DFT results

When ZnInPTe (P3m1) is calculated with r2SCAN+rVV10, the density is 5.25 g/cm^3, the formation energy with respect to competing phases is 15 meV atom⁻¹ and the crystal binding energy relative to isolated atoms is 3.02 eV/atom.